| Compound | System | Functional | Remark | Result |
|---|---|---|---|---|
| F/Al3Ta(110) adlayer system with atomic F on the Al termination | lateral cell area: 1.4 nm² | optB88-vdW//rev-vdW-DF2 | not checked against measurements; the surface itself rearranges; may be far too high, as forms that rebuild the surface were set aside | mean energy of formation per adsorbate from F2(g) at 15.1 per nm² -4.45 eV; mean energy of formation per adsorbate from F2(g) at 18.6 per nm² -4.37 eV; mean energy of formation per adsorbate from F2(g) at 20.1 per nm² -4.35 eV |
| C/NbSi2(10-12) adlayer system with atomic C on the Si termination | lateral cell area: 1.53 nm² | optB88-vdW//rev-vdW-DF2 | not checked against measurements | adlayer formation energy per adsorbate at 0.7/nm², with gaseous CH4 and H2 as reference states 1.73 eV |